Simulation summary

harmonic transition-state theory on RPBE//rev-vdW-DF2 gives the H₂O* + Cl* -> HCl* + OH* step on the Al-terminated RuAl(100) slab (remark: a lower minimum lies just before the saddle) a log10(kf/s⁻¹) at 200 °C, per site at unit coverages of 4.0, a log10(kf/s⁻¹) at 300 °C, per site at unit coverages of 5.6 and a log10(kf/s⁻¹) at 400 °C, per site at unit coverages of 6.7.
rev-vdW-DF2 predicts that the elementary step MoOF* + * → MoF* + O* on Mo(110) has a r(Mo···O) of the scissile bond in the transition structure of 3.62 Å, a ν_imag of the transition state (magnitude, slab frozen) of 28 cm⁻¹, a net Bader charge of the adsorbate at the transition state of -1.16 e and a zero-point vibrational energy correction to the forward reaction barrier of -0.01 eV.
PBEsol + Boltzmann transport with a constant mean free path predicts that Ca₂Pd₃Sb₄ (I4/mmm) (crystal structure from r2SCAN) (remark: the same calculation in r2SCAN missed its lab check; may not be converged; so anisotropic that a polycrystal's value can lie far from the mean) has an apparent Hall density at T = 295 K based on the magnitude of the average RH of 2.94 ×10²² cm⁻³ and a Hall mobility per nanometre of carrier mean free path (T = 295 K) of 1.08 cm²/Vs.
RPBE//rev-vdW-DF2 predicts that the reaction dmap* → CH3N(CH3)CH2C(CH3)O* + H* on Ni/Si-terminated NiSi(111) precovered with 10.4 O per nm² (1.16 nm² cell, dmap: 1-dimethylamino-2-propoxide) (remark: the layer has a lower arrangement that the search missed; the surface itself rearranges; the layer rearranges into a lower form than its reference; the search may have missed a lower arrangement of the layer; may include a further rebuilding of the surface) has a transition-state destabilisation relative to the clean surface, both energies referenced to the gas (positive = less stable) of 0.35 eV.
ωB97X-D3(BJ) gives gaseous NbBr3 (name: niobium tribromide) a Hirshfeld atomic charge of Nb of 0.51 e, a least positive bromine partial atomic charge (Hirshfeld) of -0.19 e, a maximum Br partial atomic charge (Hirshfeld) of -0.14 e, a Hirshfeld spin population ρ_spin(Nb) of 1.83, a minimum Hirshfeld spin population on any Br atom of 0.01 and a maximum Hirshfeld spin population on a single Br atom of 0.08.
r2SCAN+rVV10 gives SiMe3Cl adsorbed on bare Ta(110) (coverage 0.81 per nm², intact) (remark: at best metastable, as a reacted form is lower in r2SCAN+rVV10) an E_def,surf of 0.12 eV, an E_def(adsorbate) of 0.25 eV, an adsorbate-slab interaction energy, excluding deformation energies of -1.28 eV and a nonlocal dispersion contribution to the adsorption energy of -0.46 eV.
optB88-vdW//r2SCAN+rVV10 predicts that the reaction SiMe3(NMe2) → C5H14NSi* + H* (by C-H scission, with the H going to the surface's Cl; SiMe3(NMe2) = (dimethylamino)trimethylsilane) on Cu(100), with half a layer of Cl in fourfold hollows (c(2×2)) (1.01 nm² supercell) (remark: not checked against measurements) has a reaction energy before product desorption, relative to the separated reactants, with the surface annealed of 0.36 eV.
HSE06 gives nitrogen substituting for oxygen in amorphous gallium zinc oxide with Ga:Zn = 2:1 (O site, pre-defect bonds 1.85/2.03 Å to Ga and 2.12/2.15 Å to Zn, EF = EC, vs. ½N₂ and ½O₂) (remark: a learned potential made the glass; not checked against measurements, and a related check on crystals missed; one site in one model; includes a lasting rearrangement of the glass) a defect formation energy, q = +1 of 5.72 eV.
r2SCAN predicts that interstitial H next to interstitial H in HfZrO4 (Pc) (polar orthorhombic phase, Hf and Zr in alternate (001) planes, charge 0, C1 symmetry, local vibrational mode: the 2nd highest of 4, a rattling of H2 mixed with its rotation, which is far from harmonic) has a harmonic vibrational frequency of 1178 cm⁻¹ and a harmonic LVM frequency ω after D substitution of both H atoms in the defect of 850 cm⁻¹.
RPBE gives H at the Σ5 (210)/[001] symmetric tilt GB in body-centred cubic W (one solute per 0.90 nm² of boundary area) (remark: only its sign in r2SCAN was checked against measurements) a Δ(2γ_int) per solute atom in the Rice-Wang model, solute in the as-cleaved position (negative = embrittling) of -0.65 eV.
scalar-relativistic PBE0 predicts that the O + Tl system (two neutral atoms in free space) (state: lowest found, energy reference: free atoms) (remark: not checked against measurements) has a V(r = 0.5 Å) of 1014.1 eV, a V(r = 0.6 Å) of 562.7 eV and a V(r = 0.7 Å) of 325.8 eV.
vdW-DF2 predicts that CH₄ adsorbed on the clean Si-Co-Si-terminated CoSi₂(111) surface (0.91 intact molecules per nm²) (remark: not checked against measurements) has an adsorption energy E_ads (negative = exothermic) of -0.13 eV.
B2GP-PLYP-D3(BJ)//ωB97X-D3(BJ) gives the reaction MnI(CO)₃(g) + e⁻ → MnI(CO)₂⁻(g) + CO⁺(g) + e⁻ (remark: not checked against measurements; the double hybrid and the other functionals disagree; a ground state's spin is unsure) a thermodynamic threshold (T = 0 K) of 14.11 eV.
RPBE on r2SCAN geometries predicts that a neutral missing nickel atom (v_Ni) in AlNi (Pm3̄m) (remark: not checked against measurements) has an E_f (bulk Ni reference) of 1.04 eV.
r2SCAN predicts that an O atom (bonded to 3 Ga; 3.06 Å from the defect) at an O vacancy holding two H (charge 0; as two H on metals; the missing O was bonded to 4 Ga; nearest metals Ga at 1.8 Å, Ga at 2.1 Å, Ga at 2.2 Å, Ga at 2.3 Å and Ga at 3.2 Å) in amorphous Ga2O3 (remark: not checked against measurements; a learned potential made the glass; with the core hole its sign may differ) has an initial-state chemical shift of the O 1s binding energy from its mean in the defect-free film of -0.04 eV and a defect-induced initial-state shift in the O 1s binding energy of the same atom of -0.10 eV.
rev-vdW-DF2 predicts that cyclic surface species [CCHCHCHCH] on the Si termination of Mo₃Si(110) has a q_Bader(ads) of -1.13 e, an adsorption-induced work function change at a coverage of one adsorbate per 1.35 nm² of -0.20 eV and a highest adsorbate normal-mode frequency (harmonic approximation) of 3127 cm⁻¹.
HSE06 gives Cl on Si's site in diamond cubic Si (Fd-3m) (charge +2, spin 1/2, about C2v symmetry, nucleus: Cl with 2 Si at 2.39 to 2.47 Å, part of the defect, 2.97 Å from the atom with the most spin) (remark: the isotropic part lacks core polarization; in a test radical the isotropic part was over 25% off the all-electron value) a ³⁵Cl isotropic hyperfine coupling constant of 253 MHz and a b(³⁵Cl) (with A∥ = a + 2b) of -0.66 MHz.
r2SCAN predicts that an O atom (neighbours Ga at 1.99 Å (which has 4 O), In at 2.06 Å (5 O), In at 2.18 Å (6 O), In at 2.22 Å (7 O); 2.48 Å from the defect) at interstitial H (charge -1; as H on metal; nearest metals Ga at 1.7 Å, In at 2.0 Å, In at 2.7 Å, Ga at 3.0 Å and In at 3.6 Å) in amorphous indium gallium oxide with an atomic In:Ga ratio of 1:1 (remark: not checked against measurements; a learned potential made the glass; usually not the lowest form at this charge; without the cell's charged background, about 0.2 eV higher per unit of positive charge; with the core hole its sign may differ) has an initial-state chemical shift of the O 1s binding energy from its mean in the defect-free film of -0.14 eV and a defect-induced initial-state shift in the O 1s binding energy of the same atom of -0.47 eV.
r2SCAN on HSE06 geometries predicts that N on O's site next to interstitial H in bixbyite In2O3 (Ia-3) (charge +1, spin 1/2, about C1 symmetry, nucleus: H with 1 O at 0.98 Å, part of the defect, 3.83 Å from the atom with the most spin) (remark: this charge is never the stable one) has a ¹H isotropic hyperfine coupling constant of -0.66 MHz, a T(¹H) (A∥ = A_iso + 2T) of 1.06 MHz and a N↑ − N↓ in the atom's Voronoi cell of 0.000 electrons.
CCSD(T)//ωB97X-D3(BJ) gives gaseous SnF2(OH)2 (name: difluorodihydroxotin) (remark: not checked against measurements) a vertical ionization energy of 12.85 eV, an adiabatic ionization energy of 11.81 eV, a vertical electron affinity (VEA) of 0.72 eV, an adiabatic electron affinity Eea of 1.63 eV and a VDE of the anion of 3.46 eV.
PBEsol (partly with r2SCAN force constants) + T-matrix and Boltzmann transport gives the O vacancy in sapphire (Al₂O₃) (q = +2, defect density 1×10²⁰ cm⁻³, without phonon-carrier scattering, orientational average) (remark: the same calculation in r2SCAN missed its lab check on dopants that give free carriers; the defect's scattering is probably a little low; a lower structure may have been missed; this charge state may not be the stable one) a κL (300 K, boundary MFP 20 nm) of 10.8 W/m-K, a κL (300 K, boundary MFP 100 nm) of 17.3 W/m-K and a κL (300 K, boundary MFP 1000 nm) of 25.3 W/m-K.
r2SCAN+rVV10 gives a C atom (in C3H9Si; bonded to 3 H and Si; one of 3 alike) of the adsorbed product of the step O-H* + SiMe3(NMe2) → O-SiMe3* + HNMe2 on TiN(111), with a full layer of O in the places of the next N, and H on one O in three (coverage 1.08 per nm²) (remark: an idealized termination; the product may have lower forms) an interatomic distance between bonded C and H atoms of 1.09 Å, an interatomic distance between bonded C and Si atoms of 1.86 Å and a z coordinate relative to the highest non-hydrogen atom of the slab without adsorbate of 2.5 Å.
rev-vdW-DF2//r2SCAN+rVV10 gives the reaction Zn(CH3CN)2* + 2 F* → Zn vacancy + ZnF2(CH3CN)2(g) at a top Zn atom (originally bonded to 4 F and 1 O) on fluorinated wz-ZnO(101̄0), 11.9 F nm⁻² (1.34 nm² surface cell) (remark: not checked against measurements; the surface is metastable, as it has a lower form) a desorption energy of the volatile etch product of 2.80 eV.
HSE06 on r2SCAN geometries gives an O atom (bonded to 1 In and 3 Zn; 2.59 Å from the defect) at an O vacancy (charge 0; the missing O was bonded to 1 In and 3 Zn; nearest metals In at 1.5 Å, Zn at 1.7 Å, Zn at 2.4 Å, Zn at 2.4 Å and In at 3.4 Å) in amorphous In-Zn oxide (In:Zn = 1:1) (remark: such values missed their lab check; a learned potential made the glass) a C_Q(¹⁷O) of -3.81 MHz.